With r2SCAN, we obtain for orthorhombic AsHHgO5Zn (Pnma) a main component Vzz of the EFG tensor at Hg of -45.2 ×10²¹ V/m², a Hg-site field-gradient asymmetry parameter of 0.09, a magnitude of e²qQ/h at the Hg site of 423 MHz and a highest Hg NQR frequency of 212 MHz. With r²SCAN+rVV10, we obtain for monoclinic Br6CaOs (C2/m) a main component Vzz of the EFG tensor at Os of -36.4 ×10²¹ V/m² and an Os-site field-gradient asymmetry parameter of 0.06. Calculations on tetragonal Au2CaGe2 (I4/mmm) with r2SCAN yield a main component Vzz of the EFG tensor at Au of -3.76 ×10²¹ V/m² and an Au-site field-gradient asymmetry parameter of 0.00. Calculations on tetragonal CuGe2LaPt (P4/nmm) with r2SCAN yield a main component Vzz of the EFG tensor at Pt of -4.44 ×10²¹ V/m² and a Pt-site field-gradient asymmetry parameter of 0.00. With r²SCAN+rVV10, we obtain for cubic Bi12CaIr4 (Im-3) a main component Vzz of the EFG tensor at Ir of 1.08 ×10²¹ V/m², an Ir-site field-gradient asymmetry parameter of 0.00, a magnitude of e²qQ/h at the Ir site of 21.3 MHz and a highest Ir NQR frequency of 10.6 MHz. With r²SCAN+rVV10, we obtain for monoclinic Cl4CsHgNa (P21/m) a main component Vzz of the EFG tensor at Hg of -21.1 ×10²¹ V/m², a Hg-site field-gradient asymmetry parameter of 0.86, a magnitude of e²qQ/h at the Hg site of 198 MHz and a highest Hg NQR frequency of 110 MHz. With r2SCAN, we obtain for Zr4CoAu (P4/mcc) a main component Vzz of the EFG tensor at Au of -1.89 ×10²¹ V/m², an Au-site field-gradient asymmetry parameter of 0.00, a magnitude of e²qQ/h at the Au site of 25.1 MHz and a highest Au NQR frequency of 12.5 MHz. Calculations on Na2TlIrCl8 (P2/m) with r²SCAN+rVV10 yield a main component Vzz of the EFG tensor at Ir of -17.9 ×10²¹ V/m², an Ir-site field-gradient asymmetry parameter of 0.08, a magnitude of e²qQ/h at the Ir site of 352 MHz and a highest Ir NQR frequency of 176 MHz. With r²SCAN+rVV10, we obtain for monoclinic C11H8Br3HgN3O (C2/m) a main component Vzz of the EFG tensor at Hg of -40.4 ×10²¹ V/m², a Hg-site field-gradient asymmetry parameter of 0.96, a magnitude of e²qQ/h at the Hg site of 378 MHz, a highest Hg NQR frequency of 216 MHz and an O-site field-gradient asymmetry parameter of 0.08. Calculations on Pt2CuB2 (I4/mmm) with r2SCAN yield a main component Vzz of the EFG tensor at Pt of -24.2 ×10²¹ V/m² and a Pt-site field-gradient asymmetry parameter of 0.00. Calculations on Rb4KHg3F12 (Im-3m) with r2SCAN yield a main component Vzz of the EFG tensor at Hg of -13.3 ×10²¹ V/m². Calculations on tetragonal AuMn4Ti5 (P4/mmm) with r2SCAN yield a main component Vzz of the EFG tensor at Au of -19.1 ×10²¹ V/m², an Au-site field-gradient asymmetry parameter of 0.00, a magnitude of e²qQ/h at the Au site of 252 MHz and a highest Au NQR frequency of 126 MHz. Calculations on cubic Cl2Hg3Se2 (I213) with r²SCAN+rVV10 yield a main component Vzz of the EFG tensor at Hg of -50.1 ×10²¹ V/m², a Hg-site field-gradient asymmetry parameter of 0.23, a magnitude of e²qQ/h at the Hg site of 469 MHz and a highest Hg NQR frequency of 236 MHz. With r2SCAN, we obtain for BaAg3Au (I4mm) a main component Vzz of the EFG tensor at Au of -22.8 ×10²¹ V/m² and an Au-site field-gradient asymmetry parameter of 0.00. Calculations on PtB (R-3m) with r2SCAN yield a main component Vzz of the EFG tensor at Pt of -33.0 ×10²¹ V/m² and a Pt-site field-gradient asymmetry parameter of 0.00. With r2SCAN, we obtain for Ba6Au2P (Pnnm) a main component Vzz of the EFG tensor at Au of 6.61 ×10²¹ V/m², an Au-site field-gradient asymmetry parameter of 0.02, a magnitude of e²qQ/h at the Au site of 87.5 MHz and a highest Au NQR frequency of 43.7 MHz. Calculations on rhombohedral Ge7Ir3Sr (R-3c) with r2SCAN yield a main component Vzz of the EFG tensor at Ir of 6.94 ×10²¹ V/m² and an Ir-site field-gradient asymmetry parameter of 0.66. With r2SCAN, we obtain for Ti4Pt2In5 (P2/m) a main component Vzz of the EFG tensor at Pt of -18.0 ×10²¹ V/m² and a Pt-site field-gradient asymmetry parameter of 0.70. With r2SCAN, we obtain for trigonal Ir2RhSi2 (P-3m1) a main component Vzz of the EFG tensor at Ir of 2.80 ×10²¹ V/m², an Ir-site field-gradient asymmetry parameter of 0.00, a magnitude of e²qQ/h at the Ir site of 55.2 MHz and a highest Ir NQR frequency of 27.6 MHz. Calculations on Rb2K2OsO4 (C2/m) with r2SCAN yield a main component Vzz of the EFG tensor at Os of 31.0 ×10²¹ V/m², an Os-site field-gradient asymmetry parameter of 0.05, a magnitude of e²qQ/h at the Os site of 644 MHz and a highest Os NQR frequency of 322 MHz. Calculations on orthorhombic AgGaY3 (Cmcm) with r2SCAN yield a main component Vzz of the EFG tensor at Ag of -1.95 ×10²¹ V/m², an Ag-site field-gradient asymmetry parameter of 0.33, a main component Vzz of the EFG tensor at Ga of -0.30 ×10²¹ V/m², a Ga-site field-gradient asymmetry parameter of 0.38, a magnitude of e²qQ/h at the Ga site of 1.26 MHz and a highest Ga NQR frequency of 0.645 MHz. Calculations on orthorhombic AgGa4Ir (Cmmm) with r2SCAN yield a main component Vzz of the EFG tensor at Ir of 11.0 ×10²¹ V/m², an Ir-site field-gradient asymmetry parameter of 0.72, a magnitude of e²qQ/h at the Ir site of 216 MHz and a highest Ir NQR frequency of 117 MHz. Calculations on monoclinic CuF6HgZn (C2/c) with r²SCAN+U yield a main component Vzz of the EFG tensor at Hg of -22.4 ×10²¹ V/m² and a Hg-site field-gradient asymmetry parameter of 0.13. Calculations on orthorhombic La6Mg2Y (Fmmm) with r2SCAN yield a main component Vzz of the EFG tensor at Y of 2.21 ×10²¹ V/m², an Y-site field-gradient asymmetry parameter of 0.04, a main component Vzz of the EFG tensor at Mg of 0.10 ×10²¹ V/m², a Mg-site field-gradient asymmetry parameter of 0.15, a magnitude of e²qQ/h at the Mg site of 0.465 MHz and a highest Mg NQR frequency of 0.139 MHz. Calculations on orthorhombic Ca3Ir2Si3 (Cmcm) with r2SCAN yield a main component Vzz of the EFG tensor at Ir of 16.3 ×10²¹ V/m², an Ir-site field-gradient asymmetry parameter of 0.04, a magnitude of e²qQ/h at the Ir site of 322 MHz and a highest Ir NQR frequency of 161 MHz. With r2SCAN, we obtain for orthorhombic AuNb5Ru6 (Immm) a main component Vzz of the EFG tensor at Au of -6.20 ×10²¹ V/m², an Au-site field-gradient asymmetry parameter of 0.89, a magnitude of e²qQ/h at the Au site of 81.9 MHz and a highest Au NQR frequency of 46.1 MHz. Calculations on hexagonal Au4CaSr (P6/mmm) with r2SCAN yield a main component Vzz of the EFG tensor at Au of 24.3 ×10²¹ V/m², an Au-site field-gradient asymmetry parameter of 0.00, a magnitude of e²qQ/h at the Au site of 322 MHz and a highest Au NQR frequency of 161 MHz.